DFT results

With PBEsol + Boltzmann transport with a constant relaxation time, we obtain for La3Pd4Ge4 (Immm) (r2SCAN-optimized geometry with lattice parameters a < b < c) (remark: the same calculation in r2SCAN missed its lab check on Hall coefficients for a constant mean free path; so anisotropic that a polycrystal's value can lie far from the mean) an ordinary R_H (B ∥ a, B → 0, 295 K) of 3.55 ×10⁻¹⁰ m³/C, an ordinary Hall effect (OHE) coefficient in a weak b-axis magnetic field at 295 K (negative for electrons) of 2.44 ×10⁻¹⁰ m³/C, a low-field ordinary Hall coefficient R_H at 295 K for B ∥ c of -1.88 ×10⁻¹⁰ m³/C and a 295 K ordinary Hall coeff. (low field, avg. over directions, − for electrons, + for holes) of 1.37 ×10⁻¹⁰ m³/C. Calculations on Y5Ge3 (P63/mcm) (r²SCAN geometry) with r2SCAN + Boltzmann transport with a constant relaxation time (remark: this method missed its lab check on Hall coefficients for a constant mean free path) yield an ordinary R_H (B ∥ a, B → 0, 295 K) of -22.5 ×10⁻¹⁰ m³/C, a low-field ordinary Hall coefficient R_H at 295 K for B ∥ c of -20.5 ×10⁻¹⁰ m³/C and a 295 K ordinary Hall coeff. (low field, avg. over directions, − for electrons, + for holes) of -21.8 ×10⁻¹⁰ m³/C. Calculations on ThCr2Si2-type LaPd2As2 (r²SCAN geometry) with r2SCAN + Boltzmann transport with a constant mean free path (remark: this method missed its lab check) yield an ordinary R_H (B ∥ a, B → 0, 295 K) of 4.07 ×10⁻¹⁰ m³/C, a low-field ordinary Hall coefficient R_H at 295 K for B ∥ c of 2.11 ×10⁻¹⁰ m³/C and a 295 K ordinary Hall coeff. (low field, avg. over directions, − for electrons, + for holes) of 3.42 ×10⁻¹⁰ m³/C. Calculations on thiospinel CuIr2S4 (r²SCAN geometry) with PBEsol + Boltzmann transport with a constant relaxation time (remark: the same calculation in r2SCAN missed its lab check on Hall coefficients for a constant mean free path; the mean Hall coefficient's sign depends on the scattering that is assumed) yield an ordinary Hall effect (OHE) coefficient at 295 K (weak field, negative for electrons) of -0.224 ×10⁻¹⁰ m³/C. Calculations on LaTe3 (Cmcm) (structure optimized with r2SCAN, axes chosen so that b > c > a) with LAK + Boltzmann transport with a constant relaxation time (remark: the same calculation in r2SCAN missed its lab check on Hall coefficients for a constant mean free path; without dispersion, so weakly bound layers or chains may lie too far apart; may not be converged; so anisotropic that a polycrystal's value can lie far from the mean; numerically unsure, as it hardly conducts in one direction) yield an ordinary R_H (B ∥ a, B → 0, 295 K) of -19.3 ×10⁻¹⁰ m³/C, an ordinary Hall effect (OHE) coefficient in a weak b-axis magnetic field at 295 K (negative for electrons) of 0.640 ×10⁻¹⁰ m³/C, a low-field ordinary Hall coefficient R_H at 295 K for B ∥ c of -18.4 ×10⁻¹⁰ m³/C and a 295 K ordinary Hall coeff. (low field, avg. over directions, − for electrons, + for holes) of -12.4 ×10⁻¹⁰ m³/C. With RPBE + Boltzmann transport with electron-phonon scattering, we obtain for LaNi2Si (R-3m) (remark: the same calculation in r2SCAN missed its lab check on Hall coefficients for a constant mean free path; so anisotropic that a polycrystal's value can lie far from the mean) an ordinary R_H (B ∥ a, B → 0, 295 K) of 2.33 ×10⁻¹⁰ m³/C, a low-field ordinary Hall coefficient R_H at 295 K for B ∥ c of 2.63 ×10⁻¹⁰ m³/C, a 295 K ordinary Hall coeff. (low field, avg. over directions, − for electrons, + for holes) of 2.43 ×10⁻¹⁰ m³/C and a μ_Hall (295 K, e-ph scattering only, from direction-averaged quantities) of 13 cm2/V·s. With r2SCAN + Boltzmann transport with a constant mean free path, we obtain for ScZn12 (I4/mmm) (r2SCAN structure) (remark: this method missed its lab check; the mean Hall coefficient's sign depends on the scattering that is assumed; the bands' parts of the mean Hall coefficient nearly cancel, so unequal scattering could change even its sign) an ordinary R_H (B ∥ a, B → 0, 295 K) of -0.870 ×10⁻¹⁰ m³/C, a low-field ordinary Hall coefficient R_H at 295 K for B ∥ c of 4.38 ×10⁻¹⁰ m³/C and a 295 K ordinary Hall coeff. (low field, avg. over directions, − for electrons, + for holes) of 0.879 ×10⁻¹⁰ m³/C. With PBEsol + Boltzmann transport with a constant relaxation time, we obtain for LiRhIn2 (Fm-3m) (r2SCAN structure) (remark: the same calculation in r2SCAN missed its lab check on Hall coefficients for a constant mean free path) an ordinary Hall effect (OHE) coefficient at 295 K (weak field, negative for electrons) of 1.21 ×10⁻¹⁰ m³/C. With r2SCAN with spin–orbit coupling + Boltzmann transport with a constant relaxation time, we obtain for B11 ZrAg (r²SCAN geometry) (remark: the same calculation in r2SCAN missed its lab check on Hall coefficients for a constant mean free path; a component's sign depends on the scattering that is assumed) an ordinary R_H (B ∥ a, B → 0, 295 K) of 1.01 ×10⁻¹⁰ m³/C, a low-field ordinary Hall coefficient R_H at 295 K for B ∥ c of 1.02 ×10⁻¹⁰ m³/C and a 295 K ordinary Hall coeff. (low field, avg. over directions, − for electrons, + for holes) of 1.01 ×10⁻¹⁰ m³/C. Calculations on B19 WIr (Pmma) (lattice parameters b < a < c) with r2SCAN + Boltzmann transport with electron-phonon scattering (remark: this method missed its lab check on Hall coefficients for a constant mean free path) yield an ordinary R_H (B ∥ a, B → 0, 295 K) of 3.01 ×10⁻¹⁰ m³/C, an ordinary Hall effect (OHE) coefficient in a weak b-axis magnetic field at 295 K (negative for electrons) of 3.63 ×10⁻¹⁰ m³/C, a low-field ordinary Hall coefficient R_H at 295 K for B ∥ c of 2.21 ×10⁻¹⁰ m³/C, a 295 K ordinary Hall coeff. (low field, avg. over directions, − for electrons, + for holes) of 2.95 ×10⁻¹⁰ m³/C and a μ_Hall (295 K, e-ph scattering only, from direction-averaged quantities) of 25 cm2/V·s. With r2SCAN + Boltzmann transport with a constant relaxation time, we obtain for SrAlSi (P-6m2) (r²SCAN geometry) (remark: this method missed its lab check on Hall coefficients for a constant mean free path; the mean Hall coefficient's sign depends on the scattering that is assumed) an ordinary R_H (B ∥ a, B → 0, 295 K) of 1.47 ×10⁻¹⁰ m³/C, a low-field ordinary Hall coefficient R_H at 295 K for B ∥ c of -0.365 ×10⁻¹⁰ m³/C and a 295 K ordinary Hall coeff. (low field, avg. over directions, − for electrons, + for holes) of 0.860 ×10⁻¹⁰ m³/C. Calculations on Sc2Ru12P7 (P-6) (r2SCAN structure) with r2SCAN with spin–orbit coupling + Boltzmann transport with a constant mean free path (remark: the same calculation in r2SCAN missed its lab check; so anisotropic that a polycrystal's value can lie far from the mean) yield an ordinary R_H (B ∥ a, B → 0, 295 K) of 5.32 ×10⁻¹⁰ m³/C, a low-field ordinary Hall coefficient R_H at 295 K for B ∥ c of 6.11 ×10⁻¹⁰ m³/C and a 295 K ordinary Hall coeff. (low field, avg. over directions, − for electrons, + for holes) of 5.59 ×10⁻¹⁰ m³/C. With r2SCAN + Boltzmann transport with a constant mean free path, we obtain for TiAl3-type TaPd3 (r²SCAN geometry) (remark: this method missed its lab check) an ordinary R_H (B ∥ a, B → 0, 295 K) of 2.19 ×10⁻¹⁰ m³/C, a low-field ordinary Hall coefficient R_H at 295 K for B ∥ c of 1.63 ×10⁻¹⁰ m³/C and a 295 K ordinary Hall coeff. (low field, avg. over directions, − for electrons, + for holes) of 2.00 ×10⁻¹⁰ m³/C. Calculations on Hf5Ge3 (P63/mcm) (r²SCAN geometry) with HSE06 + Boltzmann transport with a constant mean free path (remark: the same calculation in r2SCAN missed its lab check) yield an ordinary R_H (B ∥ a, B → 0, 295 K) of -1.50 ×10⁻¹⁰ m³/C, a low-field ordinary Hall coefficient R_H at 295 K for B ∥ c of 12.6 ×10⁻¹⁰ m³/C and a 295 K ordinary Hall coeff. (low field, avg. over directions, − for electrons, + for holes) of 3.21 ×10⁻¹⁰ m³/C. With r2SCAN + Boltzmann transport with a constant mean free path, we obtain for C14 Laves phase KAg2 (r²SCAN geometry) (remark: this method missed its lab check) an ordinary R_H (B ∥ a, B → 0, 295 K) of -0.938 ×10⁻¹⁰ m³/C, a low-field ordinary Hall coefficient R_H at 295 K for B ∥ c of -4.47 ×10⁻¹⁰ m³/C and a 295 K ordinary Hall coeff. (low field, avg. over directions, − for electrons, + for holes) of -2.12 ×10⁻¹⁰ m³/C. Calculations on Pd5TlSe (P4/mmm) (r²SCAN geometry) with r2SCAN + Boltzmann transport with a constant relaxation time (remark: this method missed its lab check on Hall coefficients for a constant mean free path) yield an ordinary R_H (B ∥ a, B → 0, 295 K) of -0.365 ×10⁻¹⁰ m³/C, a low-field ordinary Hall coefficient R_H at 295 K for B ∥ c of -4.03 ×10⁻¹⁰ m³/C and a 295 K ordinary Hall coeff. (low field, avg. over directions, − for electrons, + for holes) of -1.59 ×10⁻¹⁰ m³/C. Calculations on LaMg4Cu (P-62m) (r²SCAN geometry) with PBEsol + Boltzmann transport with a constant mean free path (remark: the same calculation in r2SCAN missed its lab check; so anisotropic that a polycrystal's value can lie far from the mean) yield an ordinary R_H (B ∥ a, B → 0, 295 K) of 1.10 ×10⁻¹⁰ m³/C, a low-field ordinary Hall coefficient R_H at 295 K for B ∥ c of 8.86 ×10⁻¹⁰ m³/C and a 295 K ordinary Hall coeff. (low field, avg. over directions, − for electrons, + for holes) of 3.69 ×10⁻¹⁰ m³/C. With PBEsol + Boltzmann transport with a constant mean free path, we obtain for IrPdB (Fdd2) (at the r2SCAN equilibrium geometry, lattice constants ordered c < a < b) (remark: the same calculation in r2SCAN missed its lab check) an ordinary R_H (B ∥ a, B → 0, 295 K) of -4.74 ×10⁻¹⁰ m³/C, an ordinary Hall effect (OHE) coefficient in a weak b-axis magnetic field at 295 K (negative for electrons) of -0.942 ×10⁻¹⁰ m³/C, a low-field ordinary Hall coefficient R_H at 295 K for B ∥ c of 1.28 ×10⁻¹⁰ m³/C and a 295 K ordinary Hall coeff. (low field, avg. over directions, − for electrons, + for holes) of -1.47 ×10⁻¹⁰ m³/C. Calculations on La2Zn5Pb (Cmcm) (structure optimized with r2SCAN, axes chosen so that b > c > a) with r2SCAN + Boltzmann transport with a constant mean free path (remark: this method missed its lab check; a component's sign depends on the scattering that is assumed; so anisotropic that a polycrystal's value can lie far from the mean) yield an ordinary R_H (B ∥ a, B → 0, 295 K) of -6.56 ×10⁻¹⁰ m³/C, an ordinary Hall effect (OHE) coefficient in a weak b-axis magnetic field at 295 K (negative for electrons) of 1.03 ×10⁻¹⁰ m³/C, a low-field ordinary Hall coefficient R_H at 295 K for B ∥ c of -1.40 ×10⁻¹⁰ m³/C and a 295 K ordinary Hall coeff. (low field, avg. over directions, − for electrons, + for holes) of -2.31 ×10⁻¹⁰ m³/C. With r2SCAN with spin–orbit coupling + Boltzmann transport with a constant mean free path, we obtain for LaIrIn5 (P4/mmm) (r²SCAN geometry) (remark: the same calculation in r2SCAN missed its lab check) an ordinary R_H (B ∥ a, B → 0, 295 K) of 1.59 ×10⁻¹⁰ m³/C, a low-field ordinary Hall coefficient R_H at 295 K for B ∥ c of -5.43 ×10⁻¹⁰ m³/C and a 295 K ordinary Hall coeff. (low field, avg. over directions, − for electrons, + for holes) of -0.750 ×10⁻¹⁰ m³/C. With r2SCAN + Boltzmann transport with a constant mean free path, we obtain for ScNiSi3 (Cmmm) (at the r2SCAN equilibrium geometry, lattice constants ordered c < a < b) (remark: this method missed its lab check; a component's sign depends on the scattering that is assumed; the bands' parts of the mean Hall coefficient nearly cancel, so unequal scattering could change even its sign; so anisotropic that a polycrystal's value can lie far from the mean) an ordinary R_H (B ∥ a, B → 0, 295 K) of -1.47 ×10⁻¹⁰ m³/C, an ordinary Hall effect (OHE) coefficient in a weak b-axis magnetic field at 295 K (negative for electrons) of 4.21 ×10⁻¹⁰ m³/C, a low-field ordinary Hall coefficient R_H at 295 K for B ∥ c of -2.63 ×10⁻¹⁰ m³/C and a 295 K ordinary Hall coeff. (low field, avg. over directions, − for electrons, + for holes) of 0.036 ×10⁻¹⁰ m³/C. Calculations on Pt5GaP (P4/mmm) (r²SCAN geometry) with r2SCAN with spin–orbit coupling + Boltzmann transport with a constant mean free path (remark: the same calculation in r2SCAN missed its lab check; the lattice has imaginary phonons at 295 K in one or more functionals; a component's sign depends on the scattering that is assumed) yield an ordinary R_H (B ∥ a, B → 0, 295 K) of -2.98 ×10⁻¹⁰ m³/C, a low-field ordinary Hall coefficient R_H at 295 K for B ∥ c of 13.3 ×10⁻¹⁰ m³/C and a 295 K ordinary Hall coeff. (low field, avg. over directions, − for electrons, + for holes) of 2.45 ×10⁻¹⁰ m³/C. Calculations on Fe2P-type Pt2Ge (r²SCAN geometry) with r2SCAN + Boltzmann transport with a constant relaxation time (remark: this method missed its lab check on Hall coefficients for a constant mean free path; the mean Hall coefficient's sign depends on the scattering that is assumed) yield an ordinary R_H (B ∥ a, B → 0, 295 K) of 2.61 ×10⁻¹⁰ m³/C, a low-field ordinary Hall coefficient R_H at 295 K for B ∥ c of -6.02 ×10⁻¹⁰ m³/C and a 295 K ordinary Hall coeff. (low field, avg. over directions, − for electrons, + for holes) of -0.266 ×10⁻¹⁰ m³/C. Calculations on SrNi2Ge2 (I4/mmm) (r2SCAN structure) with r2SCAN + Boltzmann transport with a constant relaxation time (remark: this method missed its lab check on Hall coefficients for a constant mean free path) yield an ordinary R_H (B ∥ a, B → 0, 295 K) of 1.81 ×10⁻¹⁰ m³/C, a low-field ordinary Hall coefficient R_H at 295 K for B ∥ c of 0.308 ×10⁻¹⁰ m³/C and a 295 K ordinary Hall coeff. (low field, avg. over directions, − for electrons, + for holes) of 1.31 ×10⁻¹⁰ m³/C.